DFT results

Task: estimate the PBE+D3 result for hexagonal lithium phosphide [P6$_3$/mmc].
Answer: effective mass of electrons 0.30 m₀

Q: What does DFT-LDA give for wolframite indium tantalate?
A: The effective mass of electrons is 1.02 m₀.

In the lab, KI (NaCl structure, Fm-3m) shows an electron mass of 0.398 m_e (band mass, not polaron mass).
Q: What does DFT (r2SCAN) give for KI [Pm-3m]?
A: The effective mass of electrons is 0.31 m₀.

In experiments on CdS (P63mc), the electron mass is 0.21 m_e (average weighted mass).
Task: estimate the DFT-LDA result for hexagonal cadmium sulfide.
Answer: effective mass of electrons 0.11 m₀